Calculated properties

MnW2Ti2 (space group I4/mmm) | DFT (r2SCAN) | magnetic moment: 0.36 μB per atom